Computed values

We ran r²SCAN on Pt7ScSi2 in I4/mmm and found that its shear modulus of elasticity is 82 GPa and its Young's modulus is 218 GPa.